Computed values

compound; system; functional; remark; result
activated complex for oxygen diffusion into the (210) face of TiSi terminated by silicon and titanium; axes b < c < a, the most weakly bound atom of an adsorbed layer of 10.3 O atoms/nm² (10 per cell), with the others left on the surface, between its most stable site up to 2.15 Å deep and that 2.15 to 4.3 Å deep; rev-vdW-DF2; -; "largest displacement of a host atom (in the cell, from all its O atoms together) 0.57 Å; strain energy of the host lattice (in the cell, from all its O atoms together) 5.03 eV"
F at a subsurface interstitial site of the Al/Co-terminated CoAl(110) surface; 7 F adatoms per cell (10.3 nm⁻²), the most weakly bound one moved to its preferred site between 2.15 and 4.3 Å deep while the rest remain adsorbed; rev-vdW-DF2; -; "largest displacement of a host atom (in the cell, from all its F atoms together) 0.51 Å; strain energy of the host lattice (in the cell, from all its F atoms together) 2.68 eV"
subsurface interstitial H under the N-terminated ε-TaN(10-11) surface; the most weakly bound atom of an adsorbed layer of 9.5 H atoms/nm² (8 per cell), with the others left on the surface, most stable site 2.15 to 4.3 Å deep; rev-vdW-DF2; -; "largest displacement of a host atom (in the cell, from all its H atoms together) 0.14 Å; strain energy of the host lattice (in the cell, from all its H atoms together) 0.77 eV"
subsurface interstitial P under the Rh(111) surface; 1.8 P atoms/nm², most stable site 2.15 to 4.3 Å deep; rev-vdW-DF2; -; "largest displacement of a host atom 0.37 Å; strain energy of the host lattice 2.54 eV"
saddle-point configuration for an inward B hop at the Cu(110) surface; 1.8 B/nm², most stable subsurface site at depth ≤ 2.15 Å ↔ most stable site at depth 2.15–4.3 Å; rev-vdW-DF2; -; "largest displacement of a host atom 1.12 Å; strain energy of the host lattice 1.51 eV"
the transition state for diffusion of O into the W(110) surface; the most weakly bound atom of an adsorbed layer of 5.3 O atoms/nm² (3 per cell), with the others left on the surface, between its most stable site on the surface and that up to 2.15 Å deep; rev-vdW-DF2; the saddle leads to a state with another adatom moved; "largest displacement of a host atom (in the cell, from all its O atoms together) 0.59 Å; strain energy of the host lattice (in the cell, from all its O atoms together) 2.24 eV"
atomic H on the ferromagnetic Ni(100) surface; most favorable site, 1.8 H atoms nm⁻²; rev-vdW-DF2; -; "largest displacement of a host atom 0.04 Å; strain energy of the host lattice 0.01 eV"